formula, system, functional, remark, result
otherwise H-terminated Si(001)-(2×1), "reaction Ge2H5* + H* → GeH2* + GeH4(g) (elimination from an adsorbed fragment; the group's GeH3 leaves with the other site's H, and its Ge atom bonds to that site) at the two atoms of one dimer (Si-Ge2H5 and Si-H), cell area 2.36 nm²", r2SCAN+rVV10, the saddle covers only part of the step, ΔE_ZPE for the activation barrier -0.11 eV
amorphous SiO2 surface bearing 4.1 OH per square nanometre, "etch step (*O)2SiF(OH) + HF(g) + NH3(g) → (*O)2SiF2 + H2O(g) + NH3(g) (HF replacing OH, with NH3 as the proton's relay), site with one Si atom initially bonded to one F (1.59 Å) and three O (1.59, 1.61, 1.63 Å), 1.45 nm² surface cell", r2SCAN+rVV10, "one patch of a glass that a learned potential made; one site of one small amorphous model; the reference surface relaxed to a lower form; the saddle covers only a later part of the step; the surface is metastable, as it has a lower form", zero-point correction to the activation barrier from the adsorbed state 0.03 eV; ZPE(TS) − ZPE(separated reactants) 0.24 eV
H-covered InN(0001), "reaction AlCH3(g) + H* → AlH(CH3)* (insertion in a surface bond) at a surface In atom, H on three top atoms in four, 1.30 nm² cell", r2SCAN+rVV10, a carrier lies partly on the slab's underside, "zero-point energy correction to the activation energy from the adsorbed state -0.07 eV; zero-point correction to E_TS, with the separated reactants as the zero of energy 0.08 eV; ZPE(adsorbed state before reaction) − ZPE(separated reactants) 0.14 eV; ZPE(product) − ZPE(separated reactants) 0.10 eV"
amorphous Ta2O5 with an areal OH density of 4.7 groups/nm², "reaction O-H* + AlCl3 → O-AlCl2* + HCl (first ligand exchange), 1.27 nm² supercell", r2SCAN+rVV10, one patch of a glass that a learned potential made; other bonds change too, zero-point energy correction to the activation energy from the adsorbed state -0.07 eV; ZPE(adsorbed state before reaction) − ZPE(separated reactants) 0.10 eV
β-phase Si3N4 (0001) surface functionalized with chlorine at 6.0 atoms/nm² and NH at 6.0 groups/nm², "etch step (*N)2(*NH)SiCl + HF(g) + NH3(g) → (*N)2SiClF + *NH2 + NH3(g) (HF breaking the Si-N back bond (to *NH), with NH3 as the proton's relay), cell area 1.50 nm²", r2SCAN+rVV10, other bonds change too; the saddle may be that of another motion, zero-point correction to the activation barrier (from an intermediate) 0.02 eV; ZPE correction to E_TS (referenced to the separated reactants) 0.18 eV
"hydroxylated α-Al2O3(0001), with 15.3 bridging OH per nm²", "reaction O-H* + AsCl3 → O-AsCl2* + HCl (first ligand exchange), 1.37 nm² cell", r2SCAN+rVV10, -, "zero-point energy correction to the activation barrier from the adsorbed state -0.03 eV; ΔZPE‡ relative to the separated reactants -0.02 eV; change in zero-point energy upon adsorption, before any reaction 0.01 eV; reaction zero-point energy change ΔZPE (infinitely separated reactants to infinitely separated products) -0.13 eV"
Au(111) with 0.9 F per nm² on its terrace, "etch step *AuF + *F → AuF2(g) (the Au is an adatom, and takes F from the terrace), 1.16 nm² cell", r2SCAN+rVV10, -, change in zero-point energy from initial state to transition state -0.01 eV
GaAs(110) passivated by one OH on each outermost Ga and one H on each outermost As, "etch step *Ga + *OH + HCl(g) → *Ga-Cl + H2O(g) (HCl turning OH into H2O), 1.35 nm² supercell", r2SCAN+rVV10, "the saddle covers only a later part of the step; the surface is metastable, as it has a lower form", "zero-point energy (ZPE) contribution to the barrier height, relative to the path's starting point 0.00 eV; ZPE(TS) − ZPE(separated reactants) 0.13 eV"
"otherwise clean Si(001)-2×1, with one Ge atom just under the site", "reaction GeH3* → GeH2* + H* (decomposition of an adsorbed fragment; the group's H moves to a surface Si atom that is two bonds from its site) at the two atoms of one dimer (Si-GeH3 and Si-H), 2.36 nm² cell", r2SCAN+rVV10, -, change in activation barrier due to zero-point energy -0.04 eV
unmodified anatase TiO2(001), "etch step *TiBr3 + HBr(g) → *TiBr3-Br + H (on 1 O), where Br is shared with Ti (HBr splitting its H-Br bond; once the site has reacted with 3 HBr), 1.28 nm² supercell", r2SCAN+rVV10, "the saddle covers only a later part of the step; the surface is metastable, as it has a lower form", zero-point correction to the activation barrier (from an intermediate) -0.12 eV; ZPE(TS) − ZPE(separated reactants) 0.03 eV
otherwise clean InSb(110), "reaction PH3(g) + CH3* → PH2* + CH4(g) (exchange with a surface group; the molecule's H atom bonds to the surface group's C atom, and the rest of the molecule stays on the surface) at a surface In atom, a neighbouring Sb bears H, 1.80 nm² cell", r2SCAN+rVV10, -, "zero-point energy correction to the activation energy from the adsorbed state -0.08 eV; zero-point correction to E_TS, with the separated reactants as the zero of energy -0.02 eV; ZPE(adsorbed state before reaction) − ZPE(separated reactants) 0.06 eV; change in the reaction energy on including ZPE, for separated reactants going to separated products 0.06 eV"
CoCl2(10-14) plus one CoCl2 unit, "ligand transfer Cl* + Al(CH3)3 → CH3* + AlCl(CH3)2, which hands CH3 to the added Co atom (originally bonded to 4 Cl), 1.49 nm² supercell", r2SCAN+rVV10, the saddle covers only part of the step, zero-point correction to the activation barrier from the adsorbed state -0.02 eV; ZPE(TS) − ZPE(separated reactants) 0.07 eV
HfF4(100), "ligand transfer F* + SiCl4 → Cl* + SiFCl3, which hands Cl to a top Hf atom (originally bonded to 6 F; already with 1 Cl in place of as many F), 1.52 nm² supercell", r2SCAN+rVV10, -, "zero-point correction to the activation barrier from the adsorbed state 0.00 eV; ZPE(TS) − ZPE(separated reactants) 0.02 eV; ZPE correction to E_ads before reaction 0.03 eV; zero-point correction to ΔE_r, non-interacting reactants to non-interacting products 0.02 eV"
"H-Ge(100) surface (2×1, 1 H on each dimer atom)", "etch step (*Ge)2(*GeH)GeH + HF(g) → (*Ge)2GeHF + *GeH2 (HF breaking the Ge-Ge dimer bond), cell area 1.28 nm²", r2SCAN+rVV10, -, ZPE correction to the activation energy from the adsorbed state -0.05 eV
"bare θ-TaN(0001), ending in Ta", "etch step SF6(g) → 3 F (each on 1 Ta) + SF3 (near the surface, with no covalent bond to it), where the SF3 is held as a cation (SF6 breaking its S-F bond), 0.89 nm² cell", r2SCAN+rVV10, "the surface is metastable, as it has a lower form", zero-point correction to the activation barrier from the adsorbed state -0.09 eV
bare monoclinic HfO2(-111), "reaction Si2H6 → SiH3* + SiH3* (dissociative adsorption), 1.31 nm² cell", r2SCAN+rVV10, -, "zero-point energy correction to the activation barrier from the adsorbed state -0.03 eV; ΔZPE‡ relative to the separated reactants 0.05 eV; change in zero-point energy upon adsorption, before any reaction 0.08 eV; ZPVE correction to the reaction energy from separated reactants to the product 0.07 eV"
hydroxylated β-Ga2O3(010) with a terminal-OH coverage of 5.8 per nm² and a bridging-OH coverage of 5.8 per nm², "reaction O-H* + AlCl3 → O-AlCl2* + HCl (first ligand exchange), 1.37 nm² supercell", r2SCAN+rVV10, the saddle may be that of another motion, "zero-point vibrational energy correction to E_a, relative to an intermediate -0.11 eV; zero-point correction to E_TS, with the separated reactants as the zero of energy -0.08 eV"
Al(111) clean surface, "reaction CCTBA → CO* + C11H10Co2O5* (dissociative adsorption), 1.10 nm² supercell", r2SCAN+rVV10, a more strongly bound state lies off this path, zero-point energy correction to the activation energy from the adsorbed state -0.07 eV; ZPE(adsorbed state before reaction) − ZPE(separated reactants) 0.00 eV
H-terminated Ge(001)-(2×1), "reaction Si3H8(g) + H* → Si2H5* + SiH4(g) (exchange with a surface group; the molecule's Si atom gives one of its own H atoms to the leaving group, and takes the surface's) at a surface Sn atom next to Ge, 2.56 nm² supercell", r2SCAN+rVV10, -, "zero-point energy correction to the activation energy from the adsorbed state -0.04 eV; zero-point correction to E_TS, with the separated reactants as the zero of energy -0.01 eV; ZPE(adsorbed state before reaction) − ZPE(separated reactants) 0.04 eV; change in the reaction energy on including ZPE, for separated reactants going to separated products 0.02 eV"
GaN(0001) surface with spectator H adatoms away from the reaction site, "reaction H2O(g) + CH3* → OH* + CH4(g) (exchange with a surface group; the molecule's H atom bonds to the surface group's C atom, and the rest of the molecule stays on the surface) at a surface Ga atom, 75% H coverage of the top-layer atoms, H bonded to a neighbouring Ga, lateral cell area 1.05 nm²", r2SCAN+rVV10, -, "zero-point energy correction to the activation energy from the adsorbed state -0.14 eV; zero-point correction to E_TS, with the separated reactants as the zero of energy -0.02 eV; ZPE(adsorbed state before reaction) − ZPE(separated reactants) 0.11 eV; change in the reaction energy on including ZPE, for separated reactants going to separated products 0.02 eV"
SnF4(001), "ligand transfer F* + TiCl4 → Cl* + TiFCl3, which hands Cl to a top Sn atom (originally bonded to 6 F; already with 2 Cl in place of as many F), 1.65 nm² supercell", r2SCAN+rVV10, -, "zero-point correction to the activation barrier from the adsorbed state 0.02 eV; ZPE(TS) − ZPE(separated reactants) 0.03 eV; ZPE correction to E_ads before reaction 0.02 eV; zero-point correction to ΔE_r, non-interacting reactants to non-interacting products 0.01 eV"
"AlN (10-10) surface, OH:Al = 1:1 and H:N = 1:1 in the top layer, OH on Al and H on N", "reaction O-H* + WF6 → O-WF5* + HF (first ligand exchange), 0.93 nm² supercell", r2SCAN+rVV10, other bonds change too, zero-point energy correction to the activation energy from the adsorbed state -0.03 eV; ZPE(adsorbed state before reaction) − ZPE(separated reactants) 0.04 eV
F-covered Ru(10-10) (1.1 F atoms per nm² on the terrace), "etch step *RuO2F + *F → RuO2F2(g) (the Ru is an adatom, and takes F from the terrace), 0.92 nm² supercell", r2SCAN+rVV10, r2SCAN+rVV10's magnetism here may be an artefact; the initial surface has a lower form, change in zero-point energy from initial state to transition state -0.01 eV; zero-point correction to the reaction energy to the separated products 0.00 eV
uncovered monoclinic WO3 (001), "etch step *OH + *OH → *O + H2O(g) (H2O forming from OH and a neighbouring OH; once the site has reacted with 2 HF), 1.08 nm² supercell", r2SCAN+rVV10, the initial surface may have a lower form, change in zero-point energy from initial state to transition state -0.11 eV; zero-point correction to the reaction energy to the separated products -0.11 eV
ScF3(100) at its sixfold site, "ligand transfer F* + SiCl2(CH3)2 → Cl* + SiFCl(CH3)2, which hands Cl to a top Sc atom (originally bonded to 6 F), 1.62 nm² cell", r2SCAN+rVV10, other bonds change too; the saddle covers only part of the step, zero-point correction to the activation barrier from the adsorbed state 0.00 eV; ZPE(TS) − ZPE(separated reactants) 0.04 eV
adsorbate-free GaSb(110), "reaction H2O(g) → OH* + H* (dissociative adsorption; OH goes to the Ga atom and H to the Sb atom) at two bonded surface atoms (bare Ga and bare Sb), 1.58 nm² supercell", r2SCAN+rVV10, -, "zero-point energy correction to the activation energy from the adsorbed state -0.19 eV; zero-point correction to E_TS, with the separated reactants as the zero of energy -0.10 eV; ZPE(adsorbed state before reaction) − ZPE(separated reactants) 0.09 eV; ZPE(product) − ZPE(separated reactants) -0.05 eV"
Cu(111) clean surface, "reaction N2H4 → NHNH2* + H* (dissociative adsorption), 0.88 nm² supercell", r2SCAN+rVV10, -, "zero-point energy correction to the activation energy from the adsorbed state -0.25 eV; zero-point correction to E_TS, with the separated reactants as the zero of energy -0.18 eV; ZPE(adsorbed state before reaction) − ZPE(separated reactants) 0.07 eV; ZPE(product) − ZPE(separated reactants) -0.08 eV"
ZnF2(110) plus one ZnF2 unit, "ligand transfer F* + AlCl(CH3)2 → Cl* + AlF(CH3)2, which hands Cl to the added Zn atom (originally bonded to 5 F), 1.65 nm² supercell", r2SCAN+rVV10, -, zero-point correction to the activation barrier from the adsorbed state -0.02 eV; ZPE(TS) − ZPE(separated reactants) 0.04 eV; ZPE correction to E_ads before reaction 0.06 eV
Ta(110) clean surface, "reaction NMe2* + H* → HNMe2 (ligand's removal by adsorbed hydrogen; following HNMe2 → NMe2* + H*), 1.23 nm² supercell", r2SCAN+rVV10, -, change in activation barrier due to zero-point energy -0.03 eV; zero-point energy correction to the reaction energy to the separated products 0.14 eV
hydroxylated m-ZrO2(-111) with 4.5 bridging OH groups per nm², "reaction O-Zr(C5H5)(NMe2)2* + O3 → O-Zr(C5H5)(NMe2)(NMeCH2-OOOH)* (oxidant's insertion; following O-H* + ZrCp(NMe2)3 → O-Zr(C5H5)(NMe2)2* + HNMe2; the grafted Zr is bonded to two O of the surface), 1.33 nm² supercell", r2SCAN+rVV10, an electron probably moves on adsorption; other bonds change too; the surface has already gained unpaired spins, zero-point energy correction to the activation energy from the adsorbed state -0.12 eV
"OH-covered bixbyite In2O3(111), bridging OH site density 3.4 per nm²", "reaction O-H* + O-In(acac)2* → (O)2In(acac)* + Hacac (later ligand exchange; following O-H* + In(acac)3 → O-In(acac)2* + Hacac; the grafted In is bonded to one O and one OH of the surface), 1.78 nm² supercell", r2SCAN+rVV10, -, change in activation barrier due to zero-point energy -0.09 eV